Calculated properties

DFT (LDA) predicts that a 2D form of Sb₂Te₃ has a wavenumber of the lowest-lying optical phonon at the Brillouin zone centre (negative if imaginary) of 48.96 cm^-1.